Computed values

Within CHGNet 0.3.0 (machine-learned potential), cubic perovskite rubidium manganese fluoride (Pm-3m) (+2% uniaxial strain along [110]) is found to have a volume of 16.0 Å^3/atom.

Within r2SCAN+rVV10, cubic zirconia (Fm-3m) (at 9 GPa) is found to have a directionally averaged hole effective mass (harmonic mean) of 0.702 m0.

Within LDA, GaInSe3 (R32) is found to have a bulk elastic modulus of 73 GPa.

hexagonal gallium phosphide was studied in PBEsol, where its bulk elastic modulus equals 84 GPa. As measured, GaP (zincblende, F-43m) has a bulk modulus of 87.4 GPa (EXAFS).

C2NbTa (P4/mmm) (+1.5% biaxial strain in the (110) plane) was studied in PBE, where its density of states N(E) averaged over approximately E_F ± 0.2 eV equals 0.336 states/eV per atom and its Fermi-surface average of v_F equals 8.600 10⁵ m/s.

Within GFN1-xTB (tight binding), Ge9Si (R3m) (-1.2% biaxial strain in the (0001) plane) is found to have a strain energy of 3.127 meV per atom and a mean in-plane stress σ_∥ (positive = tensile) of -1.759 GPa.

Within r2SCAN+rVV10, a 2D slab of S3SeTaW (-1% uniaxial strain in its plane, at right angles to a shortest lattice vector) is found to have a density of states N(E) averaged over approximately E_F ± 0.2 eV of 0.450 states/eV per atom.

Within PBE, Al2COV4 (P-3m1) (remark: doubtful: it includes the strain energy of another functional's geometry) is found to have an E_f of -0.78 eV atom⁻¹.

Within PBE, AlN6Sc4Y (C2) is found to have a mass density of 4.520 g cm⁻³, an avg. NN distance r_NN of 2.209 angstrom, an a-axis lattice constant of 5.550 angstrom, a lattice parameter b of 9.613 angstrom, a lattice parameter c of 5.546 angstrom and a β angle of the conventional unit cell of 109.5 deg.

AlB2GaN4 (P3m1) (-0.75% biaxial strain in the (0001) plane) was studied in MACE-MPA-0 (machine-learned potential), where its strain energy equals 1.607 meV per atom and its mean in-plane stress σ_∥ (positive = tensile) equals -4.139 GPa.

Within PBE+D3(BJ), GaIn3Se4 (P3m1) (+1.5% uniaxial strain along [1-100], other dimensions held) is found to have a calculated E_g^dir of 0.220 eV.

Within PET-MAD-S 1.6 (machine-learned potential), GaO3Sc (P63/mmc) is found to have a volume of 11.0 Å^3/atom.

Within WC, BaMg2PAs (P4mm) is found to have an electron effective mass m* of 0.36 m0.

Within MEAM (force field), CoFe7 (P2/m) is found to have a volume of 11.7 Å^3/atom.

Within WC, Mn3NSn (R-3m) is found to have a density of states N(E) averaged over approximately E_F ± 0.4 eV of 0.745 states/eV per atom and a maximum site-projected spin moment of 2.446 μB. Experimentally, Mn3NSn (T1 tetragonal (c/a > 1)) has an ordered moment of 3.5 μB (for Mn, Mn(III) site, approximate, preliminary data, neutron diffraction).

A 2D slab of Pt2S6V was studied in PBE, where its electron work function equals 5.74 eV.

Within PBEsol, LiInS2 (Pmmm) (remark: doubtful: the gap is so narrow that the bands may be crossed or inverted) is found to have a calculated E_g^dir of 0.139 eV. In experiments on LiInS2 (Pna21), the band gap is 3.6 eV.

Cu3GaIn2O6 (P-3m1) was studied in PBEsol+U (remark: without LO-TO splitting), where its top zone-centre optical mode equals 719 cm^-1.

Al2As6Ga3In (P3m1) (+1% biaxial strain in the (11-20) plane) was studied in PBEsol, where its strain energy equals 1.954 meV per atom and its mean in-plane stress σ_∥ (positive = tensile) equals 1.388 GPa.

HfTa3O8 (C2/m) was studied in r2SCAN, where its mean distance between the tantalum site and the 6 closest atoms equals 2.047 angstrom.

Within PBEsol, BaPb2Se7Zr (Imma) (at 3 GPa) is found to have an a-axis lattice constant of 8.409 angstrom, a lattice parameter b of 9.356 angstrom, a lattice parameter c of 15.79 angstrom, a mass density of 6.393 g cm⁻³, an avg. NN distance r_NN of 2.786 angstrom and a shortest Se nearest-neighbour distance of 2.694 angstrom.

Ge2O6Sn (C222) was studied in SevenNet-0 (machine-learned potential), where its lowest optical-branch frequency at the BZ center (negative for an imaginary mode) equals -116.4 cm^-1.

CuPt-ordered AlInP2 (R3m) was studied in GW (G₀W₀@PBEsol), where its calculated VBM–CBM gap equals 1.96 eV. As measured, Al0.5In0.5P (alloy, F-43m) has a smallest direct gap of 2.61 eV (film, 6e+17 carriers per cm³, p-type cladding layer in laser structure, photoreflectance).

Ruddlesden-Popper Sr2ZrO4 (I4/mmm) (-1.5% biaxial strain in the (001) plane) was studied in r2SCAN, where its volume equals 15.2 Å^3/atom.